[r2SCAN+rVV10] BiGaSn2 in R3m, #160: colour CIELAB (L*) = 88, colour CIELAB (a*) = 3, colour CIELAB (b*) = -5, colour CIELAB (C*) = 6
[DFT (r2SCAN)] P2Rh5Y in Immm, #71: colour CIELAB (L*) = 79, colour CIELAB (a*) = 4, colour CIELAB (b*) = -1, colour CIELAB (C*) = 4
[DFT (r2SCAN)] SrMg2Ga in Cmcm: colour CIELAB (L*) = 85, colour CIELAB (a*) = 0.00, colour CIELAB (b*) = -1, colour CIELAB (C*) = 1
[DFT (r2SCAN)] AuNb6Pd in Cmmm, #65: colour CIELAB (L*) = 86, colour CIELAB (a*) = -1, colour CIELAB (b*) = 9, colour CIELAB (C*) = 9
[DFT (r2SCAN)] Bi2SbZr6 in P-62m, #189: colour CIELAB (L*) = 77, colour CIELAB (a*) = 2, colour CIELAB (b*) = 16, colour CIELAB (C*) = 16
[DFT (r2SCAN)] Au4Ge2Sr in C2/m, #12: colour CIELAB (L*) = 80, colour CIELAB (a*) = -1, colour CIELAB (b*) = 2, colour CIELAB (C*) = 2
[DFT (r2SCAN)] In4Mg2Ti in I4/mmm, #139: colour CIELAB (L*) = 84, colour CIELAB (a*) = -1, colour CIELAB (b*) = -2, colour CIELAB (C*) = 2
[DFT (r2SCAN)] Au4Ba3Si4 in C2/m, #12: colour CIELAB (L*) = 75, colour CIELAB (a*) = 2, colour CIELAB (b*) = 14, colour CIELAB (C*) = 14
[DFT (r2SCAN)] BaS6Sc4 in Cmcm, #63: colour CIELAB (L*) = 46, colour CIELAB (a*) = 2, colour CIELAB (b*) = -17, colour CIELAB (C*) = 17
[DFT (r2SCAN)] Ag2GaZn in Fm-3m, #225: colour CIELAB (L*) = 88, colour CIELAB (a*) = 1, colour CIELAB (b*) = -2, colour CIELAB (C*) = 3
[DFT (r2SCAN)] Hf5In2Nb in I4/mmm, #139: colour CIELAB (L*) = 79, colour CIELAB (a*) = 2, colour CIELAB (b*) = 5, colour CIELAB (C*) = 5
[DFT (r2SCAN)] CuIn7La2 in P4mm, #99: colour CIELAB (L*) = 83, colour CIELAB (a*) = 0.00, colour CIELAB (b*) = -1, colour CIELAB (C*) = 1
[DFT (r2SCAN)] Cu2Pd5Zn2 in Cm, #8: colour CIELAB (L*) = 82, colour CIELAB (a*) = 0.00, colour CIELAB (b*) = 5, colour CIELAB (C*) = 5
[DFT (r2SCAN)] InSn3 in Immm: colour CIELAB (L*) = 94, colour CIELAB (a*) = -1, colour CIELAB (b*) = -1, colour CIELAB (C*) = 1
[DFT (r2SCAN)] N2ScTi2 in Immm, #71: colour CIELAB (L*) = 72, colour CIELAB (a*) = 1, colour CIELAB (b*) = -3, colour CIELAB (C*) = 3
[DFT (r2SCAN)] NiGe4 in I4/mmm: colour CIELAB (L*) = 86, colour CIELAB (a*) = -2, colour CIELAB (b*) = 5, colour CIELAB (C*) = 5
[DFT (r2SCAN)] Nb14PdPt in Cmmm, #65: colour CIELAB (L*) = 84, colour CIELAB (a*) = -1, colour CIELAB (b*) = 8, colour CIELAB (C*) = 8
[DFT (r2SCAN)] CuAg2Au6 in C2/m: colour CIELAB (L*) = 86, colour CIELAB (a*) = 6, colour CIELAB (b*) = 19, colour CIELAB (C*) = 20
[DFT (r2SCAN)] PtRu5 in Amm2, #38: colour CIELAB (L*) = 87, colour CIELAB (a*) = 0.00, colour CIELAB (b*) = -1, colour CIELAB (C*) = 1
[DFT (r2SCAN)] Nb7Pt in R-3m, #166: colour CIELAB (L*) = 84, colour CIELAB (a*) = 0.00, colour CIELAB (b*) = 6, colour CIELAB (C*) = 6
[DFT (r2SCAN)] Cu2TiZr3 in P4mm, #99: colour CIELAB (L*) = 82, colour CIELAB (a*) = -1, colour CIELAB (b*) = -4, colour CIELAB (C*) = 4
[DFT (r2SCAN)] In8Sr2Zn in P4/mmm, #123: colour CIELAB (L*) = 91, colour CIELAB (a*) = 1, colour CIELAB (b*) = 1, colour CIELAB (C*) = 2
[DFT (r2SCAN)] Ag6SbZn in P-1, #2: colour CIELAB (L*) = 85, colour CIELAB (a*) = 1, colour CIELAB (b*) = 0.00, colour CIELAB (C*) = 1
[DFT (r2SCAN)] CHf3Si in Cmcm, #63: colour CIELAB (L*) = 71, colour CIELAB (a*) = 1, colour CIELAB (b*) = -1, colour CIELAB (C*) = 1
[DFT (r2SCAN)] La2AuGe3 in Imm2: colour CIELAB (L*) = 74, colour CIELAB (a*) = 1, colour CIELAB (b*) = 1, colour CIELAB (C*) = 2
[DFT (r2SCAN)] Cu8InMg3 in R3m, #160: colour CIELAB (L*) = 86, colour CIELAB (a*) = 1, colour CIELAB (b*) = 5, colour CIELAB (C*) = 6
[DFT (r2SCAN)] Mg3Zn2 in Immm, #71: colour CIELAB (L*) = 93, colour CIELAB (a*) = -1, colour CIELAB (b*) = -1, colour CIELAB (C*) = 1
[DFT (r2SCAN)] InMg2N in Cmcm, #63: colour CIELAB (L*) = 82, colour CIELAB (a*) = 0.00, colour CIELAB (b*) = -1, colour CIELAB (C*) = 1
[DFT (r2SCAN)] Al3NiZr2 in P6_3/mmc, #194: colour CIELAB (L*) = 77, colour CIELAB (a*) = 0.00, colour CIELAB (b*) = 3, colour CIELAB (C*) = 3
[r2SCAN+rVV10] Al5Br4La10 in I4/mcm, #140: colour CIELAB (L*) = 78, colour CIELAB (a*) = -1, colour CIELAB (b*) = 2, colour CIELAB (C*) = 2
[DFT (r2SCAN)] Fe3MgMn3P4 in P-6m2, #187: colour CIELAB (L*) = 77, colour CIELAB (a*) = -4, colour CIELAB (b*) = 3, colour CIELAB (C*) = 5
[DFT (r2SCAN)] Ga5Pd5Y2 in Pmmm, #47: colour CIELAB (L*) = 73, colour CIELAB (a*) = 8, colour CIELAB (b*) = 3, colour CIELAB (C*) = 9